DFT results

According to r2SCAN+rVV10, a 5-atom Pd cluster on θ-TaN(0001), with a full layer of NH in the places of the next N (lowest form found, unreacted with the surface) (remark: this method missed its lab check; the program warned about an electronic state; the slab's magnetism may be an artefact; an idealized termination) has an Eb = [n E_adatom/slab − E_cluster/slab − (n − 1) E_slab]/n of 1.10 eV, an energy required to detach a single atom from the cluster onto the bare surface as an isolated adatom of 1.49 eV and an average binding energy per atom of the supported cluster, free-atom reference (positive = bound) of 2.47 eV.

According to DFT (PBEsol), the Pd_2 cluster on the clean wurtzite ZnO(10-10) surface (lowest-lying isomer found, unreacted with the support) (remark: the same calculation in r2SCAN+rVV10 missed its lab check) has an Eb = [n E_adatom/slab − E_cluster/slab − (n − 1) E_slab]/n of 0.32 eV, an energy required to detach a single atom from the cluster onto the bare surface as an isolated adatom of 0.63 eV, a formation energy per atom relative to the bulk metal of 2.06 eV and an average binding energy per atom of the supported cluster, free-atom reference (positive = bound) of 2.38 eV.